First-principles data

pristine Ru(0001), ordered monolayer of the phosphonic acid C10H6F17O3P (R-PO(OH)2 → RPO3H* + ½ H2, R = 1H,1H,2H,2H-perfluorodecyl), 3.17 molecules per nm², 2 per cell by rev-vdW-DF2 (remark: this kind of calculation missed its lab check) -> ML thickness (top atom of uncoated substrate to top atom of film, leaving out H) 14.7 Å
bare CoSi2(111), ending in a Si-Co-Si trilayer, ordered monolayer of the thiol C18H38S (R-SH → RS* + ½ H2, R = octadecyl), 5.47 molecules per nm², 2 per cell by rev-vdW-DF2 (remark: this kind of calculation missed its lab check) -> ML thickness (top atom of uncoated substrate to top atom of film, leaving out H) 20.6 Å
pristine Cu(100), ordered monolayer of the carboxylic acid C13H23F3O2 (R-COOH → RCOO* + ½ H2, R = 12,12,12-trifluorododecyl), 3.16 molecules per nm², 1 per cell by rev-vdW-DF2 (remark: this kind of calculation missed its lab check) -> ML thickness (top atom of uncoated substrate to top atom of film, leaving out H) 12.3 Å
bare hex-La2O3(0001), ordered monolayer of the amine C4H11N (R-NH2 → RNH2*, R = butyl), 2.99 molecules per nm², 2 per cell by rev-vdW-DF2 (remark: this kind of calculation missed its lab check) -> ML thickness (top atom of uncoated substrate to top atom of film, leaving out H) 4.0 Å
bare θ-TaN(0001), ending in Ta, ordered monolayer of the amine C10H6F17N (R-NH2 → RNH2*, R = 1H,1H,2H,2H-perfluorodecyl), 3.36 molecules per nm², 1 per cell by rev-vdW-DF2 (remark: this kind of calculation missed its lab check) -> ML thickness (top atom of uncoated substrate to top atom of film, leaving out H) 14.1 Å
adsorbate-free β-phase Mo2N(001), ordered monolayer of the thiol C8H18S (R-SH → RS* + ½ H2, R = octyl), 3.69 molecules per nm², 2 per cell by rev-vdW-DF2 (remark: this kind of calculation missed its lab check; r2SCAN+rVV10's magnetism here may be an artefact) -> ML thickness (top atom of uncoated substrate to top atom of film, leaving out H) 8.6 Å
pristine Au(111), ordered monolayer of the phosphonic acid C4H11O3P (R-PO(OH)2 → RPO3* + H2, R = butyl), 4.58 molecules per nm², 1 per cell by rev-vdW-DF2 (remark: this kind of calculation missed its lab check; without the herringbone reconstruction) -> ML thickness (top atom of uncoated substrate to top atom of film, leaving out H) 7.1 Å
bare rutile GeO2(110), ordered monolayer of C6H6O (R-OH → RO* + H*, R = phenyl, H* on a surface anion), 2.8 molecules per nm², 1 per cell by rev-vdW-DF2 (remark: this kind of calculation missed its lab check; sensitive to the slab's thickness) -> ML thickness (top atom of uncoated substrate to top atom of film, leaving out H) 3.4 Å